crystal & symmetry & system & method & maximum host-atom displacement [angstrom] \\
\hline
GaBPSb & P3m1 & neutral Sb vacancy, 36-atom cell & r2SCAN & 0.438 \\
Sn₃Si₄C₃ & P1 & neutral Si vacancy (VSi) (site 3 of 4), 30-atom cell & r2SCAN & 1.912 \\